Computed values

Task: estimate the MS2 result for a two-dimensional crystal of ordered In0.5Ga0.5S (uniaxial strain of +3% in the sheet plane, transverse to the shortest primitive vector) (remark: doubtful).
Answer: VBM depth below vacuum 6.3 eV

Q: What does r2SCAN+D3(BJ) give for a two-dimensional crystal of SnCdSe2 (uniaxial strain of +0.75% parallel to the shortest primitive vector) (remark: doubtful)?
A: The VBM depth below vacuum is 5.7 eV.

Task: estimate the HSE06@PBE result for a sheet of WMoS4.
Answer: VBM depth below vacuum 6.0 eV

Task: estimate the revPBE result for a sheet of CrFeBr6 (+0.8% biaxial strain in its plane) (remark: not the ground state).
Answer: VBM depth below vacuum 6.3 eV

Q: What does HSE06@PBE give for a two-dimensional crystal of In5GaSe6 (+2.4% in-plane biaxial strain)?
A: The VBM depth below vacuum is 6.3 eV.

Q: What does LDA give for a two-dimensional crystal of molybdenum disulphide (MoS2) (+3% in-plane biaxial strain)?
A: The VBM depth below vacuum is 6.0 eV.

Task: estimate the PBE result for a two-dimensional crystal of Ga3Se2S.
Answer: VBM depth below vacuum 5.9 eV

Task: estimate the r2SCAN result for a sheet of CaSn3O4 (+1% biaxial strain in its plane) (remark: doubtful).
Answer: VBM depth below vacuum 5.4 eV

Q: What does HSE06 give for a sheet of MgGeI4?
A: The VBM depth below vacuum is 6.2 eV.

Task: estimate the PBE result for a sheet of HfZrSn4S12 (+4% uniaxial strain along a shortest lattice vector, other dimensions held).
Answer: VBM depth below vacuum 6.9 eV

Q: What does LDA give for a two-dimensional crystal of TlGaSSe (remark: doubtful)?
A: The VBM depth below vacuum is 6.0 eV.

Q: What does r2SCAN+rVV10 give for a two-dimensional crystal of GeBiSbS4 (+2% in-plane biaxial strain) (remark: doubtful)?
A: The VBM depth below vacuum is 6.0 eV.